PBEsol at r2SCAN's lattice run on diamond cubic Si in Fd-3m, C on Si's site next to interstitial Cl, charge +1, C1 symmetry finished: smallest bond length r(C–Si) at the defect centre (64-site cell, one-point Brillouin-zone sampling) = 1.940 Å, mean bond length d_Cl–Si from the defect Cl to its 2 nearest Si atoms (64-atom host supercell, 1×1×1 k-mesh) = 2.169 Å
ωB97X-D3(BJ) run on gaseous MoCpH(CO)3⁺, doublet, cation of: tricarbonyl(cyclopentadienyl)hydridomolybdenum finished: center-to-ligand d_min(Mo–C) = 2.073 Å, center-to-ligand d_max(Mo–C) = 2.327 Å, distance from the molybdenum centre to a ligand hydrogen atom = 1.697 Å, min ∠C-Mo-C = 88 °, largest carbon–molybdenum–carbon bond angle = 121 °, ∠(C–Mo–Cp)_min = 116 °
r²SCAN run on interstitial H near the a-ZrO2/a-Al2O3 interface, 3.3 Å from interface 1 in a-ZrO2, bonded to 1 O for q = +1 and to 2 Zr for q = -1 (remark: one site in one model; shallow levels aren't counted) finished: thermodynamically stable charge state with E_F at the valence band maximum of amorphous ZrO2 = 1 e, q at E_F = E_CBM of amorphous ZrO2 = -1 e
B2GP-PLYP-D3(BJ)//ωB97X-D3(BJ) run on gas-phase bond fission of CoBr2 yielding CoBr + Br (remark: not checked against measurements; spin-contaminated; an electronic state is unsure) finished: BDE at 0 K = 4.04 eV
HSE06 + Boltzmann transport with a constant mean free path run on Co2ZrSi2 in I4/mmm, no. 139, r²SCAN geometry (remark: not checked against measurements) finished: relative resistivity change in a transverse magnetic field (orbital effect, averaged over three axes, B times mean free path of 100 T nm) = 0.78 %, relative resistivity change in a transverse magnetic field (orbital effect, averaged over three axes, B times mean free path of 1000 T nm) = 30 %, orbital Δρ/ρ (B ∥ I, three-axis average, Bℓ = 100 T nm) = 0.32 %, orbital Δρ/ρ (B ∥ I, three-axis average, Bℓ = 1000 T nm) = 11 %
r²SCAN run on O at the Σ13 symmetric tilt grain boundary of fcc Cu with boundary plane (510) and tilt axis [001], one segregated atom for every 0.98 nm² of boundary (remark: this method missed its lab check) finished: ΔE_seg for the lowest-energy segregation site, bulk Cu interstitial reference (negative = attractive) = -1.34 eV
rev-vdW-DF2 run on CHCHCH adsorbed on the Si-terminated TaSi2(10-12) surface (remark: this method missed its lab check) finished: formation energy relative to CH4(g) and H2(g) = 2.34 eV
r2SCAN+rVV10//rev-vdW-DF2 run on RuO3/Ru(10-15) adsorption system (remark: the same calculation in rev-vdW-DF2 missed its lab check) finished: adsorption energy E_ads (negative = bound) = -7.02 eV, reaction energy of formation from solid ruthenium, gaseous H2O and gaseous H2 = -0.31 eV